crystal & case & method & remark & result \\
\hline
glassy InGaZnO$_4$ & O atom (bonded to 1 In and 2 Ga; 2.74 Å from the defect) at an O vacancy (charge 0; the missing O was bonded to 1 In and 2 Ga; nearest metals Ga at 1.9 Å, In at 2.2 Å, Ga at 3.0 Å, In at 3.0 Å and Zn at 3.5 Å) & HSE06 on r2SCAN geometries & such values missed their lab check; a learned potential made the glass; includes a lasting rearrangement of the glass & ¹⁷O QCC (C_Q) 5.21 MHz \\
amorphous In-Zn mixed oxide with a molar In-to-Zn ratio of 1:1 & O atom (bonded to 1 In and 3 Zn at 1.92 to 2.09 Å), non-defective cell, melt-quench realization 3 & LAK on r2SCAN geometries & such values missed their lab check; a learned potential made the glass & ¹⁷O QCC (C_Q) -1.93 MHz \\
amorphous In-Ga-Zn oxide (In:Ga:Zn = 4:2:3) & O atom (bonded to 2 In and 2 Zn; 3.49 Å from the defect) at interstitial H (charge +1; as a hydroxyl; nearest metals Ga at 2.5 Å, In at 2.5 Å, In at 2.6 Å, Ga at 2.7 Å and In at 2.8 Å) & LAK on r2SCAN geometries & such values missed their lab check; a learned potential made the glass & ¹⁷O QCC (C_Q) 3.08 MHz \\
a-InGaZnO (In:Ga:Zn = 1:2:1) & O atom (bonded to 1 In and 2 Ga at 1.83 to 2.08 Å), non-defective cell, melt-quench realization 4 & r2SCAN with semicore states & such values missed their lab check; a learned potential made the glass & ¹⁷O QCC (C_Q) 5.89 MHz \\
a-InGaZnO (In:Ga:Zn = 1:1:4) & O atom (bonded to 1 Ga and 3 Zn; 2.96 Å from the defect) at an O vacancy holding one H (charge -1; as H on metal; the missing O was bonded to 1 In and 3 Zn; nearest metals Ga at 1.5 Å, In at 1.8 Å, Zn at 2.5 Å, Zn at 2.6 Å and Zn at 3.3 Å) & HSE06 on r2SCAN geometries & such values missed their lab check; a learned potential made the glass; metals trap two of the electrons, and in HSE06 such forms are almost never as stable as charge +1; the sign means little, as η is near 1 & ¹⁷O QCC (C_Q) -3.12 MHz \\
a-InGaZnO (In:Ga:Zn = 1:3:2) & O atom (neighbours Ga at 1.86 Å (which has 4 O), Ga at 1.88 Å (4 O), Zn at 1.95 Å (4 O); 2.41 Å from the defect) at an O vacancy holding one H (charge +1; as H on metal; the missing O was bonded to 2 In, 1 Ga and 1 Zn; nearest metals In at 2.1 Å, In at 2.2 Å, Ga at 2.2 Å, Zn at 2.6 Å and Zn at 3.6 Å) & LAK on r2SCAN geometries & such values missed their lab check; a learned potential made the glass & ¹⁷O QCC (C_Q) 5.14 MHz; electric field gradient asymmetry parameter 0.28 \\
amorphous In-Ga mixed oxide with a molar In-to-Ga ratio of 1:1 & O atom (bonded to 2 In and 2 Ga; 3.76 Å from the defect) at interstitial H (charge -1; as H on metal; nearest metals Ga at 1.6 Å, Ga at 2.5 Å, Ga at 2.5 Å, In at 2.9 Å and Ga at 3.2 Å) & LAK on r2SCAN geometries & such values missed their lab check; a learned potential made the glass; usually not the lowest form at this charge & ¹⁷O QCC (C_Q) -1.85 MHz \\
amorphous In-Zn mixed oxide with a molar In-to-Zn ratio of 1:2 & O atom (bonded to 2 In and 2 Zn; 3.45 Å from the defect) at interstitial H (charge -1; as H on metal; nearest metals Zn at 1.7 Å, Zn at 1.8 Å, In at 2.1 Å, Zn at 3.1 Å and Zn at 3.7 Å) & r2SCAN & such values missed their lab check; a learned potential made the glass; usually not the lowest form at this charge & ¹⁷O QCC (C_Q) -0.97 MHz; electric field gradient asymmetry parameter 0.55 \\
amorphous In-Ga-Zn oxide (In:Ga:Zn = 2:1:1) & O atom (bonded to 1 In and 3 Zn; 3.19 Å from the defect) at an O vacancy (charge 0; the missing O was bonded to 1 In, 1 Ga and 2 Zn; nearest metals In at 1.5 Å, Ga at 1.8 Å, Zn at 1.8 Å, Zn at 2.8 Å and Ga at 3.7 Å) & HSE06 on r2SCAN geometries & such values missed their lab check; a learned potential made the glass & ¹⁷O QCC (C_Q) 1.83 MHz \\
amorphous In-Zn mixed oxide with a molar In-to-Zn ratio of 5:1 & O atom (of a hydroxyl; neighbours In at 2.25 Å (which has 6 O), In at 2.25 Å (6 O), In at 2.45 Å (5 O); H at 0.987 Å; 0.99 Å from the defect) at an O vacancy holding two H (charge +2; as one H on metal and a hydroxyl; the missing O was bonded to 3 In; nearest metals In at 2.1 Å, In at 2.1 Å, In at 2.3 Å, In at 3.4 Å and In at 3.6 Å) & LAK on r2SCAN geometries & such values missed their lab check; a learned potential made the glass; includes a lasting rearrangement of the glass & ¹⁷O QCC (C_Q) -5.83 MHz; electric field gradient asymmetry parameter 0.68 \\
a-InGaZnO (In:Ga:Zn = 4:1:1) & O atom (bonded to 2 In and 2 Ga at 1.90 to 2.51 Å), non-defective cell, melt-quench realization 3 & LAK on r2SCAN geometries & such values missed their lab check; a learned potential made the glass & ¹⁷O QCC (C_Q) 3.50 MHz \\
a-InGaZnO (In:Ga:Zn = 5:1:3) & O atom (bonded to 2 In and 2 Zn; 3.96 Å from the defect) at interstitial H (charge -1; as a hydroxyl; nearest metals Zn at 2.4 Å, In at 2.6 Å, Zn at 2.6 Å, In at 2.7 Å and Zn at 2.9 Å) & r2SCAN & such values missed their lab check; a learned potential made the glass; it may ionize in a larger cell; metals trap two of the electrons, and in HSE06 such forms are almost never as stable as charge +1; includes a lasting rearrangement of the glass & ¹⁷O QCC (C_Q) 2.98 MHz; electric field gradient asymmetry parameter 0.75 \\